Calculated properties

Q: What does GGA-PBEsol give for AlIn<sub>2</sub>LiCl<sub>6</sub> (Fm-3m, no. 225)?
A: The mean electron mass is 0.37 m_e.

Q: What does GGA-PBEsol give for SnSb3 (Pmm2)?
A: The density of states within about 0.4 eV of the Fermi level is 0.511 states/eV per atom.

Task: estimate the Stillinger-Weber (force field) result for Zn<sub>2</sub>Cd<sub>2</sub>SeTe<sub>3</sub> (P3m1, no. 156).
Answer: elastic constant C44 21.93 GPa, Poisson's ratio (Hill average) 0.309, longitudinal speed of sound in a polycrystal 3.761 km/s, transverse speed of sound in a polycrystal 1.979 km/s and elastic Debye temperature 213.3 K

Task: estimate the SevenNet-0 (machine-learned potential) result for Au<sub>2</sub>SnSb (Pm, no. 6) (remark: without LO-TO splitting).
Answer: top optical phonon 104 cm-1

Q: What does OFR2 give for Si<sub>3</sub>GeC<sub>6</sub> (Cm, no. 8) (+1.5% equibiaxial strain in (100), other strain components zero)?
A: The computed band gap is 0.8 eV.

Q: What does HSE06 give for Sn<sub>2</sub>AgMgSr (I-4m2, no. 119) (remark: doubtful: it includes the strain energy of another functional's geometry)?
A: The energy of formation is -0.4 eV/atom.

Task: estimate the OFR2 result for GaInLi<sub>2</sub>Te<sub>4</sub> (I-42m, no. 121).
Answer: energy of formation -0.7 eV/atom

Task: estimate the PET-OMAD-S (machine-learned potential) result for CaF2-type platinum dialuminide (remark: without LO-TO splitting).
Answer: top optical phonon 295 cm-1

Task: estimate the r²SCAN result for W6AlGa2C3 (Cm).
Answer: volume 13 Å³/atom

Q: What does HSE06 give for Sc3Zn2Ga (P-3m1) (+1.6% biaxial strain in the (0001) plane)?
A: The computed band gap is 0.0 eV.

Task: estimate the PBEsol+DMFT result for Mn<sub>3</sub>Al<sub>2</sub>Nb (P4/mmm, no. 123) (using the HfAl<sub>2</sub>Mn<sub>3</sub> cell parameters).
Answer: largest lasting moment of a d shell in the paramagnet 3.032 μB and largest instantaneous moment of a d shell 3.291 μB

Q: What does SevenNet-0 (machine-learned potential) give for V<sub>3</sub>P (Pm-3n, no. 223) (remark: without LO-TO splitting)?
A: The top optical phonon is 247 cm-1.

Q: What does HLE16 give for Cs3AuSeS (R3c)?
A: The computed band gap is 3.2 eV.

Task: estimate the PET-OMat-S (machine-learned potential) result for ZnTe (F-43m) (+1.5% uniaxial strain along [111]).
Answer: energy relative to the unstrained cell 1.362 meV/atom and uniaxial stress, positive in tension 0.971 GPa

Q: What does PET-OMAD-S (machine-learned potential) give for RhKSe<sub>2</sub> (R3m, no. 160)?
A: The volume is 22 Å³/atom.

Task: estimate the HSE06 result for ZnPt<sub>3</sub>CaSr (R3m, no. 160).
Answer: energy of formation -0.9 eV/atom

Q: What does GGA-PBEsol give for NbIr3 (Pm-3m) (+1% uniaxial strain along [110]) (remark: without LO-TO splitting)?
A: The top optical phonon is 173 cm-1.

Q: What does optB88-vdW give for TiZr<sub>2</sub>HfN<sub>2</sub> (Pm, no. 6)?
A: The computed band gap is 0.0 eV.

Q: What does MVS give for Zr3GeSn2 (P3m1)?
A: The computed band gap is 0.0 eV.

Q: What does GGA-PBEsol give for Ga<sub>3</sub>Y<sub>2</sub>N<sub>5</sub> (Imm2, no. 44)?
A: The volume is 13 Å³/atom.

Task: estimate the GGA-PBEsol result for ordered Ba2InAl0.5Ga0.5O5 (Imm2, No. 44).
Answer: mean distance from Al to its 4 nearest neighbours 1.772 Å

Task: estimate the PET-OMAD-S (machine-learned potential) result for BaHN (I4mm, no. 107).
Answer: shear modulus (Hill average) 15.40 GPa, Young's modulus (Hill average) 41.48 GPa, elastic constant C11 83.79 GPa, elastic constant C12 20.59 GPa, elastic constant C13 26.97 GPa and elastic constant C33 90.81 GPa

Q: What does DSH give for magnesium indium telluride (I-42m, no. 121)?
A: The computed smallest direct gap is 1.774 eV.

Q: What does HSE06 give for Zr<sub>2</sub>MgO<sub>5</sub> (Cmcm, no. 63)?
A: The highest zone-centre vibration of the computed cell is 736.5 cm⁻¹.